PBEsol ΔSCF on r2SCAN+rVV10 geometries run on dehydrated amorphous SiO2 with strained, exposed Si sites and 1.4 free OH/nm², F atom (bonded to Si of the surface; F-surface Si 1.57 Å) of reacted NF3 (split into FNO (with O from the slab, with no bond to the surface) and 2 × F (on Si)), surface coverage 0.69 nm⁻² (remark: not checked against measurements; one small patch, and a learned potential made the glass; the surface is metastable, as it has a lower form; other products may be lower) finished: EB(F 1s) − EB(F 1s, F bonded to N in NF3 gas) = -2.42 eV
HSE06 run on AgMo6Se8 (space group R-3), r2SCAN structure finished: specific Sharvin conductance, (0001) plane = 0.194 ×10¹⁵ S/m², specific Sharvin conductance, (10-10) plane = 0.179 ×10¹⁵ S/m², specific Sharvin conductance, (11-20) plane = 0.177 ×10¹⁵ S/m², specific Sharvin conductance, (10-11) plane = 0.173 ×10¹⁵ S/m²
r2SCAN+rVV10 run on fluorinated β-Ga2O3(010), with 11.6 F per nm², ligand transfer F* + Si(CH3)4 → CH3* + SiF(CH3)3, which hands CH3 to a top Ga atom (originally bonded to 3 F and 2 O), 1.37 nm² cell (remark: not checked against measurements; the product has a lower form; the surface is metastable, as it has a lower form) finished: reaction energy from the separated reactants to the separated products = 0.04 eV, energy of the desorbed gaseous product relative to its adsorbed state = 1.55 eV
r2SCAN ΔSCF on r2SCAN+rVV10 geometries run on bare Mo(110), C atom (bonded to H, N and C, and to Mo of the surface; one of 2 alike) of intact adsorbed pyrrole, coverage 0.89 per nm² (remark: not checked against measurements) finished: core-level C 1s binding-energy shift (relative to C bonded to H, N and C in gaseous pyrrole, after adding the adsorbate-free surface's work function) = -1.38 eV, initial-state part of the C 1s shift (relative to C bonded to H, N and C in gaseous pyrrole, after adding the adsorbate-free surface's work function) = 1.72 eV, final-state (screening) part of the C 1s shift (relative to C bonded to H, N and C in gaseous pyrrole, after adding the adsorbate-free surface's work function) = -3.10 eV